We ran DFT (LDA) on a CuInP2S6-type monolayer of AgLaP2Se6 (in a form with no polar shift, on its own relaxed lattice) (remark: not checked against measurements) and found that its energy relative to the polar phase is 253.65 meV per 10-atom cell.
We ran r2SCAN+rVV10 on a one-layer CuSbP2Se6 sheet adopting the CuInP2S6 structure (in a form with the mobile ion in the middle plane, moved towards the phosphorus, on the polar form's lattice) (remark: not checked against measurements) and found that its energy relative to the polar phase is 87.15 meV per 10-atom cell.